Calculated properties

When the initial uptake of tetrakis(ethylmethylamido)hafnium after the inhibitor bis(dimethylamino)dimethylsilane (100 Pa; a layer with a one-molecule gap in each cell wherever it stays) on clean W(110) vs. a-Si3N4 bearing 4.3 NH2/nm² and 4.3 NH/nm² (precursor gas at 10 Pa) is calculated with transition-state theory on rev-vdW-DF2//r²SCAN+rVV10 (no better than guessing on published processes) (remark: this method missed its lab check on sticking probabilities; first steps on ideal surfaces, not a film's selectivity; one patch of a glass that a learned potential made; the slab has a lower form; this approach missed its lab check on selectivity), the log10 of the uptake rate on W(110) over that on Si3N4 (150 °C) is 2.2, the log10 of the uptake rate on W(110) over that on Si3N4 (250 °C) is 3.5 and the log10 of the uptake rate on W(110) over that on Si3N4 (350 °C) is 4.3.